First-principles data

With PBEsol+DMFT, we obtain for Co4AgSn5 (P4/mmm) a largest long-lived d-shell local moment in the paramagnetic state of 0.359 μB, a largest instantaneous d-shell moment m_inst of 1.375 μB and a quasiparticle mass enhancement 1/Z of 1.583.

With EAM (force field), we obtain for WAu4 (R-3m) a mean atomic volume of 17 Å3/atom.

Calculations on ZrPdAuIn (F-43m) with r²SCAN yield a heat of formation of -0.7 eV per atom.

With optPBE-vdW, we obtain for C2H6O6 (P21/c) (at 6 GPa) a conduction-band effective mass of 4.61 m_e.

Calculations on Cs2MgBr2Cl2 (I4/mmm) with PET-MAD-S 1.6 (machine-learned potential) yield a mean atomic volume of 34 Å3/atom.

Calculations on Sc4Au3Cu (P4/mmm) (+1.5% biaxial strain in the (001) plane) with MACE-MPA-0 (machine-learned potential) yield a mean atomic volume of 19 Å3/atom.

With SCAN+rVV10, we obtain for KAlTe2 (P42/m) a mean atomic volume of 46 Å3/atom.

Calculations on Mn2Fe4CoNi5 (Pmm2) (uniaxial strain ∥ [010]: +1%) with MEAM (force field) yield a mean atomic volume of 12 Å3/atom.

Calculations on VCu3 (Pmmn) with r²SCAN yield a mean atomic volume of 12 Å3/atom.

With BLYP, we obtain for hexagonal close-packed Pd (remark: without LO-TO splitting) a maximum zone-center phonon frequency (no LO-TO splitting) of 180 cm^-1.

With GGA-PBEsol, we obtain for MnVCo3Ni3 (Amm2) a net magnetic moment μ of 0.7 μB/atom.

Calculations on Ni2Cu7Sn3 (P3m1) with LDA yield a DOS near EF (about ±0.4 eV) of 0.317 states/eV per atom.

With LDA, we obtain for Ba4BiTe2I (I4/mmm) a softest optical mode frequency at q = 0 (negative if unstable) of 35.29 cm^-1.

With GGA-PBEsol, we obtain for LiZn2AlO4 (I-42m) a ΘD (elastic) of 495.6 K.

Calculations on CaHF (P4/nmm) with r²SCAN yield a mean atomic volume of 13 Å3/atom.

With GGA-PBEsol, we obtain for Pd2InSn (P4/mmm) a heat of formation of -0.3 eV per atom.

Calculations on CTe2 (Cmce) (at 2 GPa) with rVV10 yield a DOS near EF (about ±0.2 eV) of 0.122 states/eV per atom and an enthalpy difference with respect to the P42/mnm structure of -76.58 meV per atom.

With LDA, we obtain for SrCu2SiS4 (I-42m) a directionally averaged hole effective mass (harmonic mean) of 0.638 m_e.

With r²SCAN, we obtain for Ti5Ni3Pd3Al (Imm2) a mean atomic volume of 14 Å3/atom.

With PBEsol+D3(BJ), we obtain for Ga4NSb3 (P3m1) a DOS near EF (about ±0.2 eV) of 0.195 states/eV per atom.

Calculations on ordered WS0.5Te0.75Se0.75 (Pm) with r2SCAN+rVV10 yield a heat of formation of -0.5 eV per atom.

With GGA-PBEsol, we obtain for Mn6Pd5Ni (Immm) (remark: not the ground state) a mean atomic volume of 14 Å3/atom.

Calculations on Ag2CdGeS2Se2 (Fmm2) with HSE yield a calculated lowest direct band-gap energy E_dir of 1.184 eV.

Calculations on MnCo4Al2Cd (Pmmm) (on the lattice of MnCo4Al2In) with r²SCAN yield a nearest-neighbor distance averaged over all atoms of 2.470 angstrom and an avg. NN distance at the Cd site (14 neighbors) of 2.746 angstrom.

Calculations on CoAg2AuIn2 (P3m1) with r²SCAN yield a heat of formation of 0.0 eV per atom.

With mBEEF, we obtain for Mg4Au3In (R-3m) a DOS near EF (about ±0.2 eV) of 0.257 states/eV per atom.

Calculations on ordered LaAs0.5Sb0.5 (P4/mmm) with GGA-PBEsol yield a D_calc of 6.328 g/cm³ and a nearest-neighbor distance averaged over all atoms of 3.145 angstrom.

With LDA, we obtain for ZrSnS2Se2 (P3m1) (+2.4% biaxial strain in (0001), no Poisson relaxation) a conduction-band effective mass of 0.44 m_e.

With DD-RSH-CAM, we obtain for Ti3Pt2NiSi3 (P3m1) a calculated band gap of 1.0 eV.

With GGA-PBEsol, we obtain for Hf2Fe7 (C2/m) ([100]–[010] shear strain: +1.12%) a DOS near EF (about ±0.2 eV) of 0.992 states/eV per atom, a spin polarization near the Fermi level of -21.74 %, a maximum local spin moment of 2.114 μB, a strain energy per atom of 0.294 meV per atom and a tangential stress of 0.637 GPa.

With DD-r2SCANH, we obtain for ordered Mg2Sn0.5Si0.5O4 (P3m1) a calculated lowest direct band-gap energy E_dir of 6.559 eV and a median of the energy distribution of optical transitions of 14.64 eV.

With r²SCAN, we obtain for ordered InTa0.5Nb0.5O4 (P2) a strong-absorption onset (α = 10 μm⁻¹) of 4.377 eV, a reflectivity at 589 nm of 14.79 %, a real part of the complex refractive index at 589 nm of 2.250, a k at 589 nm of 0.000 and a real part of the complex refractive index at 193 nm of 2.117.